First-principles data

Sr2ScO3Cl (P4/nmm), compare: mixture by LDA → band gap calculated within the local density approximation 4.11 eV
Sc₂Ir₅AlB₂ (P4/mbm, tetragonal), compare: mixture by LDA → band gap calculated within the local density approximation 0.00 eV
AlB2-type ThNi₂, compare: structure by LDA → band gap calculated within the local density approximation 0.00 eV
Sr3NiPt5 (P-3m1), compare: mixture by LDA → band gap calculated within the local density approximation 0.00 eV